Computed values

At the r2SCAN meta-GGA level, the F-vacancy pair (F_O–Vac_Al) in rhombohedral AlLaO3 (charge -2, atom: F with 1 Al at 1.87 Å and 4 La at 2.53 to 2.78 Å, part of the defect) shows a F Bader charge q (ground state) of -0.86 e.

At the transition-state theory with Eckart tunneling on PW6B95-D3(BJ)//ωB97X-D3(BJ) level, the gas-phase formation of MoO2ClF and SiCl3F from MoO2F2 and SiCl4 via ligand exchange (remark: not checked against measurements) shows a log10 of the high-pressure-limit rate constant (cm³ molecule⁻¹ s⁻¹) at 100 °C of -23.2, a log10 of the high-pressure-limit rate constant (cm³ molecule⁻¹ s⁻¹) at 200 °C of -21.4, a log10 of the high-pressure-limit rate constant (cm³ molecule⁻¹ s⁻¹) at 300 °C of -20.2 and a log10 of the high-pressure-limit rate constant (cm³ molecule⁻¹ s⁻¹) at 400 °C of -19.4.

At the HSE06 (relaxed in HSE06) level, F interstitial in an amorphous In-Zn mixed oxide (In:Zn = 2:1 by moles of metal) (site where it relaxes to a fluoride ion in the -1 charge state, d(F–Zn) = 2.07 Å, d(F–In) = 2.18, 2.47 Å, EF = EC, μ_F = ½E(F2)) (remark: a learned potential made the glass; not checked against measurements; one site in one model; the glass itself moved as HSE06 relaxed it) shows a defect formation energy, q = -1 of -2.83 eV.

According to TASK, V_O near the a-La2O3/a-SiO2 interface (layer: amorphous La2O3, distance from interface 1: 3.1 Å, bonded atoms: 4 La) (remark: one site in one model; a lower structure may be missing; the same calculation in HSE06 missed its lab check) has a trap energy ET − EV for the +2/+1 transition, with respect to the a-La2O3 valence band of 3.49 eV.

At the r2SCAN meta-GGA level, the F-La pair (F_O–La_Hf) in hafnon (HfO4Si) (charge 0, atom: O with 1 Si at 1.60 Å, 1 Hf at 2.15 Å and 1 La at 2.30 Å, 2.3 Å from the defect) shows an O Bader charge q (ground state) of -1.49 e and a defect-induced change in the Bader charge on oxygen of -0.01 e.

According to r2SCAN+rVV10, a metal-ferroelectric-metal stack of (001)-oriented P4mm PbZr0.5Ti0.5O3 and Ni(001) electrodes at zero bias (17-cation-plane film ending in (Zr,Ti)O2, chemically ordered alloy, fcc Ni lattice-matched to the film, atomically abrupt single-domain model) (remark: not checked against measurements) has an algebraically smaller principal strain of the electrode made commensurate with the film (compression negative) of 2.8 % and a highest eigenvalue of the in-plane strain tensor of the electrode matched to the film (tension positive) of 2.8 %.

According to PBEsol ΔSCF on r2SCAN+rVV10 geometries, a surface Cu atom (bonded to O, and to Zn of the adsorbate; 1.2 Å below the adsorbate-free surface's top heavy atom) beside reacted ZnEt2 (split into C2H5Zn (on Cu and O) and C2H5O (with O from the slab, with no bond to the surface)) on clean Cu2O(111) (adsorption density 0.81 nm⁻²) (remark: its lab check passed, but had no case like this; another termination may be more stable; the surface is metastable, as it has a lower form; includes a rearrangement of the slab; other products may be lower; less sure for a transition metal in a compound) has a Cu 2p3/2 core-level shift with respect to the substrate line of 0.45 eV.

At the r2SCAN meta-GGA level, the Li-Sn pair (Li_Ga–Sn_Ga) in alpha-GaN (charge -1, Cs symmetry, local vibrational mode: the 5th highest of 9, in a phonon gap) (remark: its lab check passed, but had no case like this) shows a harmonic ¹⁴N → ¹⁵N isotope shift for an N atom 2.04 Å from the defect Li atom of -8.3 cm-1.

According to r2SCAN meta-GGA, He bound to the Al vacancy in Ti-Al compound TiAl3 (I4/mmm, tetragonal) (minimum-energy Al position, He coordination: 4 Ti + 8 Al) (remark: rough, from a coarse k-mesh) has a relaxation volume of 0.5 Å3.

According to PBEsol ΔSCF on r2SCAN+rVV10 geometries, a Cl atom (in Cl2HOSi; bonded to Si; one of 2 alike) of the adsorbed product of the step O-SiCl3* + H2O → O-SiCl2(OH)* + HCl (earlier: SiCl4 binds at O-H and loses Cl as HCl) on amorphous InGaZnO4 bearing 6.9 OH groups per square nanometer (adsorption density 0.86 nm⁻²) (remark: its lab check passed, but had no case like this; one small patch, and a learned potential made the glass; the surface is metastable, as it has a lower form; the product may have lower forms) has a Cl 2p3/2 binding energy (referenced to the vacuum level of the adsorbate-free surface, calibrated to one measured line) of 204.94 eV.

At the BEEF-vdW on rev-vdW-DF2 geometries level, an ordered monolayer of the alcohol C4H10O (R-OH → RO* + ½ H2, R = butyl) on clean TiN(100) surface (3.2 × 10¹⁴ molecules/cm², 2 per cell) (remark: this kind of calculation missed its lab check; such changes were mostly too negative) shows a work function difference (coated minus uncoated) of 0.15 eV.

At the HSE06-D3(BJ)//r2SCAN+rVV10 level, the etch step (*O)2Si(OH)2 + H2O(g) → (*O)Si(OH)3 + *OH (H2O breaking the Si-O back bond, with a neighbouring group of the surface as the proton's relay; once the site has reacted with 1 H2O) on amorphous SiO2 with 1.4 free OH per nm² (at the Si that starts bonded to O at 1.61, O at 1.63, O at 1.63 and O at 1.64 Å, whose 1.63 Å bond breaks, 1.45 nm² cell) (remark: not checked against measurements; one patch of a glass that a learned potential made; one site of one small amorphous model; other bonds change too; the surface is metastable, as it has a lower form) shows an energy change on forming the product from the separated reactants of 0.49 eV.

At the r2SCAN on HSE06 geometries level, Ag incorporated on the Si sublattice (Ag_Si) in 4H-CSi (4H polytype, charge -1, spin 1, on the hexagonal site of Si, about C3v symmetry, nucleus: C with 3 Si at 1.83 to 1.84 Å and 1 Ag at 2.14 Å, with the most spin, mean of 3 alike) shows an atomic spin population (Voronoi partitioning) of 0.368 electrons.

At the PBEsol on r2SCAN geometries level, Re incorporated on the Al sublattice (Re_Al) in Cu-Al compound CuAl2 (I4/mcm, tetragonal) (remark: not checked against measurements) shows a dissolution energy of Re with elemental bulk Re and Al as reference states of 1.17 eV.

At the r2SCAN+rVV10 level, tetragonal SrTiO3(001) with TiO2 termination, initially bare, after uptake of 7.4 HF/nm² (simulation cell with a 1.21 nm² cross-section parallel to the surface) (remark: a rebuilt layer, which a real surface needn't reach) shows an avg. Bader partial charge, added H on 1 O of 0.63 e and a mean length of the H-O bonds formed by added H with O coordination number 1 of 0.976 angstrom.

At the HSE06-D3(BJ)//r2SCAN+rVV10 level, the ligand transfer F* + SOCl2 → Cl* + SOFCl, which hands Cl to the added Al atom (originally bonded to 5 F) on α-AlF3(01-12) with one added AlF3 unit (1.92 nm² cell) (remark: not checked against measurements) shows an adsorption energy of the unreacted molecule (negative = exothermic) of -1.46 eV, an energy of the separated products relative to the separated reactants of 0.43 eV, a reaction energy from the separated reactants to the adsorbed products, before desorption of -0.93 eV, a desorption energy of the product molecule of 1.36 eV and an energy change of reaction at infinite separation of reactants and products, using the lowest-energy form of the surface found of 0.21 eV.

At the HISS level, Re on In's site in bixbyite In2O3 (Ia-3) (on the In site with 6 O neighbours at a mean 2.19 Å, net spin 0 μB at charge +4 and 1 μB at charge +3) (remark: the host also self-traps holes; such barriers missed their lab check, and real ones can be far lower) shows a height of the crossing point above the initial-state minimum in the configuration coordinate diagram, hole capture at q = +3 of 0.00 eV and a hole capture barrier from Marcus theory (initial charge state +3) of 0.00 eV.

According to HSE06 hybrid DFT, vacant In site near the boundary between Al2O3 and In0.5Ga0.5As(110) (7.0 Å into In0.5Ga0.5As from interface 2, lower (110) face of In0.5Ga0.5As against Al2O3, site bonded to 4 As) (remark: one site in one model; one charge is only metastable; the defect moves or rebonds away from this site; this method missed its lab check; includes rebonding) has a 1D configuration coordinate offset ΔQ, charge states +1/0 of 28.2 amu^½ Å.

At the r2SCAN meta-GGA level, Ag on La's site in cubic La2O3 (Ia-3) (on the 24d site with 6 O neighbours at a mean 2.45 Å) (remark: the spin is unsure; this charge state isn't settled) shows an Ag local moment for q = +3 (PAW sphere) of 0.00 μB and an Ag local moment for q = -1 (PAW sphere) of 0.37 μB.

At the r2SCAN meta-GGA level, a C dangling bond (backed by three Si) with added OH near the interface of Al2O3 on 4H-SiC(0001) (depth 1.0 Å in the 4H-SiC, Al2O3 on C-face (000-1), interface 2) (remark: one site in one model; the site was built around H, so may be tight; a lower structure may be missing; includes a wider rearrangement of the stack; involves a charge that breaks a bond of the interface's own; its depth differs with its charge; not checked against measurements) shows a passivation reaction energy (negative if exothermic) exchanging atoms with O2 molecules and H2 molecules (Fermi level at mid-gap of 4H-SiC) of -4.30 eV and a passivation energy using H2O, liberating 1/2 H2, negative when exothermic, with EF at gap centre of 4H-SiC of -1.81 eV.

According to RPBE//rev-vdW-DF2, N(CH3)2-precovered (3.7 nm⁻²), Si-terminated Mo3Si(110) with adsorbed SiH2I (1.35 nm² of surface per periodic cell) (remark: the same calculation in rev-vdW-DF2 missed its lab check on clean surfaces; the search may have missed a lower arrangement of the layer) has a formation energy referenced to gas-phase SiH4, HI and H2 of -0.78 eV.

At the r2SCAN on r2SCAN+rVV10 geometries level, a surface Pd atom (bonded to H and 9 Pd, and to Si of the adsorbate; 0.1 Å above the adsorbate-free surface's top heavy atom) beside reacted SiH4 (split into SiH (on Pd) and 3 × H (on Pd)) on pristine Pd(111) (adsorption density 0.95 nm⁻²) (remark: other products may be lower) shows a ground-state q_Bader(Pd) of -0.33 e and a Bader charge on Pd in the core-hole state, including the charge of the hole of -0.05 e.

According to optB88-vdW//rev-vdW-DF2, CH3CH2OH on Me-amd-precovered Rh(111) (2.5 Me-amd/nm²) (1.57 nm² cell, Me-amd: N,N'-dimethylacetamidinate) (remark: the same calculation in rev-vdW-DF2 missed its lab check on clean surfaces; the clean surface's cell may differ in width; it binds differently on the clean surface) has a change in adsorption energy relative to the clean surface (positive = weaker binding) of -0.15 eV.

At the LDA + Landauer transport level, the Σ19 (331) twin boundary in B20 CoSi (remark: the same calculation in r2SCAN missed its lab check on pure metals' clean boundaries; sensitive to the cell, as the crystal has few channels; its magnetic state is unsure) shows a specific resistance, ↑ spin channel only of 48.7 fΩ m² and a spin-down areal resistance of 48.7 fΩ m².